DFT results

Al3AuMg3Si2 (P-62m)
functional: PET-OMat-S (machine-learned potential)
formation energy: -0.24 eV per atom